Computed values

At the r2SCAN+rVV10 level, Ba3GaTe4Cl (I4/mcm) shows an average surface energy of the equilibrium crystal shape of 0.46 J/m^2, an equilibrium crystal shape (ECS) flatness of 1, an elongation ratio of the Wulff shape of 1.09, an equilibrium morphology sphericity of 0.94 and a 5 nm particle formation energy of -1.646 eV/atom.

According to r2SCAN+rVV10, cubic Bi3Ba4 (I-43d) (face: (1 0 0)) (remark: with most of the surface rearranged) has an average surface energy of the equilibrium crystal shape of 0.54 J/m^2, a percentage area of the main crystallographic form in the equilibrium habit of 40 %, an equilibrium crystal shape (ECS) flatness of 1, an elongation ratio of the Wulff shape of 1, an equilibrium morphology sphericity of 0.96 and a 5 nm particle formation energy of -0.988 eV/atom.

At the r2SCAN+rVV10 level, monoclinic Co2AgSe4 (C2/m) shows an average surface energy of the equilibrium crystal shape of 0.78 J/m^2, a percentage area of the main crystallographic form in the equilibrium habit of 24 %, an equilibrium crystal shape (ECS) flatness of 1.11, an elongation ratio of the Wulff shape of 1.08, an equilibrium morphology sphericity of 0.92 and a 5 nm particle formation energy of -0.160 eV/atom.

At the r2SCAN level, Ca5Si3 (I4/mcm) shows an average surface energy of the equilibrium crystal shape of 0.82 J/m^2, a percentage area of the main crystallographic form in the equilibrium habit of 50 %, an equilibrium crystal shape (ECS) flatness of 1.07, an elongation ratio of the Wulff shape of 1, an equilibrium morphology sphericity of 0.94 and a 5 nm particle formation energy of -0.387 eV/atom.

At the r2SCAN+rVV10 level, tetragonal AlZr6KSi9Te2 (P-4m2) shows an average surface energy of the equilibrium crystal shape of 0.90 J/m^2, a percentage area of the main crystallographic form in the equilibrium habit of 61 %, an equilibrium crystal shape (ECS) flatness of 3.32, an elongation ratio of the Wulff shape of 1, an equilibrium morphology sphericity of 0.73 and a 5 nm particle formation energy of -0.614 eV/atom.

At the r2SCAN level, tetragonal Sn2TiO4 (P42/mbc) shows an average surface energy of the equilibrium crystal shape of 0.36 J/m^2, a percentage area of the main crystallographic form in the equilibrium habit of 48 %, an equilibrium crystal shape (ECS) flatness of 1, an elongation ratio of the Wulff shape of 2.8, an equilibrium morphology sphericity of 0.83 and a 5 nm particle formation energy of -2.154 eV/atom.

At the r2SCAN level, alpha-Ga4GeO8 shows an average surface energy of the equilibrium crystal shape of 1.20 J/m^2, a percentage area of the main crystallographic form in the equilibrium habit of 37 %, an equilibrium crystal shape (ECS) flatness of 1.33, an elongation ratio of the Wulff shape of 1.04, an equilibrium morphology sphericity of 0.89 and a 5 nm particle formation energy of -1.914 eV/atom.

At the r2SCAN+rVV10 level, rhombohedral V2Ta3AgO13 (R-3c) (remark: with most of the surface rearranged) shows an average surface energy of the equilibrium crystal shape of 0.85 J/m^2, a percentage area of the main crystallographic form in the equilibrium habit of 46 %, an equilibrium crystal shape (ECS) flatness of 1.98, an elongation ratio of the Wulff shape of 1 and a 5 nm particle formation energy of -2.555 eV/atom.

At the r2SCAN level, monoclinic ReBa2CsO6 (P21/c) shows an average surface energy of the equilibrium crystal shape of 0.48 J/m^2, a percentage area of the main crystallographic form in the equilibrium habit of 40 %, an equilibrium crystal shape (ECS) flatness of 1.01, an elongation ratio of the Wulff shape of 1.11, an equilibrium morphology sphericity of 0.91 and a 5 nm particle formation energy of -2.356 eV/atom.

At the r2SCAN+rVV10 level, tetragonal Zn16Ni2La4Ba2NaSi2 (I4/mmm) shows an average surface energy of the equilibrium crystal shape of 0.61 J/m^2, a percentage area of the main crystallographic form in the equilibrium habit of 62 %, an equilibrium crystal shape (ECS) flatness of 3.35, an elongation ratio of the Wulff shape of 1, an equilibrium morphology sphericity of 0.73 and a 5 nm particle formation energy of -0.251 eV/atom.

According to r2SCAN, hexagonal Pb2Hf5B8 (P-6m2) has an average surface energy of the equilibrium crystal shape of 0.39 J/m^2, a percentage area of the main crystallographic form in the equilibrium habit of 89 %, an equilibrium crystal shape (ECS) flatness of 14.75, an elongation ratio of the Wulff shape of 1 and an equilibrium morphology sphericity of 0.35.

According to r2SCAN, hexagonal V2TiGaN2 (P63/mmc) has an average surface energy of the equilibrium crystal shape of 1.97 J/m^2, a percentage area of the main crystallographic form in the equilibrium habit of 37 %, an equilibrium crystal shape (ECS) flatness of 1, an elongation ratio of the Wulff shape of 1.52, an equilibrium morphology sphericity of 0.90 and a 5 nm particle formation energy of -1.068 eV/atom.

According to r2SCAN+rVV10, trigonal Zr2Sc2C3Cl2 (P-3m1) has an average surface energy of the equilibrium crystal shape of 0.36 J/m^2, a percentage area of the main crystallographic form in the equilibrium habit of 82 %, an equilibrium crystal shape (ECS) flatness of 8.8, an elongation ratio of the Wulff shape of 1 and an equilibrium morphology sphericity of 0.46.

At the r2SCAN level, tetragonal Ta17Se4S3 (P4mm) shows an average surface energy of the equilibrium crystal shape of 0.60 J/m^2, a percentage area of the main crystallographic form in the equilibrium habit of 75 %, an equilibrium crystal shape (ECS) flatness of 6.27, an elongation ratio of the Wulff shape of 1, an equilibrium morphology sphericity of 0.56 and a 5 nm particle formation energy of -0.297 eV/atom.

According to r2SCAN, RbVO3 (Pbcm) has an average surface energy of the equilibrium crystal shape of 0.30 J/m^2, a percentage area of the main crystallographic form in the equilibrium habit of 48 %, an equilibrium crystal shape (ECS) flatness of 1.09, an elongation ratio of the Wulff shape of 1.69, an equilibrium morphology sphericity of 0.87 and a 5 nm particle formation energy of -2.498 eV/atom.

According to r2SCAN+rVV10, rhombohedral In6NaSb6 (R-3m) has an average surface energy of the equilibrium crystal shape of 0.39 J/m^2, a percentage area of the main crystallographic form in the equilibrium habit of 51 %, an equilibrium crystal shape (ECS) flatness of 1.73, an elongation ratio of the Wulff shape of 1 and a 5 nm particle formation energy of -0.092 eV/atom.